Simulation summary

formula	symmetry	system	theory	remark	result
Ti2GaAs3(11-20) surface	P-6m2	d_slab = 5.4 Å	PET-OMAD-S (machine-learned potential)	-	surface energy per unit area 1.05 J/m^2
MgZn2S3(010) surface	Cm	d_slab = 5.7 Å	HSE06@PBE	-	conduction band minimum below the vacuum level 2.76 eV
NbWSe2Te2	P-6m2	Nb_W (q = 0), 24-atom host supercell	rVV10	-	average outward breathing displacement of the defect's nearest neighbours 0.031 Å; maximum displacement of a host atom from its unrelaxed position 0.033 Å
Cu2NiSn(001) surface	Cmcm	d_slab = 4.3 Å	DFT-r2SCAN	doubtful	average DOS within approximately ±0.2 eV of the Fermi level 0.603 states/eV per atom
CdIn	P4/nmm	-	DFT-PBEsol	-	cell length a 3.154 Å; c 9.286 Å; crystallographic density Dx 8.168 g/cm³; average nearest-neighbor distance ⟨dNN⟩ 3.096 Å; minimum distance between any two atoms 3.037 Å
C1b NiMnSb	-	-	SevenNet-l3i5 (machine-learned potential)	-	heat of formation -0.24 eV per atom
IrPtNi2Si4	Pm	Ge_Si (next to 2 Ir, 3 Ni and 1 Pt), 12.5% Ge doping	DFT-PBEsol	-	average DOS within approximately ±0.4 eV of the Fermi level 0.310 states/eV per atom
Ga5P2As2Sb	Imm2	-	PET-MAD-S 1.6 (machine-learned potential)	-	heat of formation -0.40 eV per atom
Ga2PAs	-	(100) film, t_film ≈ 8 Å, surface ∥ parent {11-20}_hex	revPBE	-	ionization energy 5.30 eV
Cr3P	I-4	Co_Cr (next to 12 Cr and 2 P), 4.17% Co doping	DFT-PBE	doubtful	change in average atomic volume -0.359 %
PtAu(11-20) surface	P-6m2	d_slab = 8.3 Å	EAM (force field)	-	surface energy per unit area 1.57 J/m^2
Sr3HfTi2O9	P-3m1	Bi_Ti, 1/4 substitution	DFT-r2SCAN	-	cell length a 5.697 Å; c 7.086 Å; average distance from the impurity site to the 6 nearest atoms 2.165 Å; change in average atomic volume 5.586 %
1T-FeCl2	P-3m1	sheet, number of layers: 4	DFT (LDA)	-	magnetic moment 1.33 μB per atom
BaSrHf2O6	Cmmm	N_O (site 2 of 3), 16.7% N doping	DFT-PBE	-	computed maximum bandgap in the neighbourhood of the Fermi energy 2.458 eV; computed electronic gap between occupied and empty levels 0.000 eV
Cd2HF3	Pn-3m	-	PET-MAD-S 1.6 (machine-learned potential)	-	heat of formation -1.74 eV per atom
TaNbCN	R3m	N_i (q = 0), 28-atom host supercell, chemical potentials taken from the elemental phases	DFT-PBEsol	-	ΔEf 3.34 eV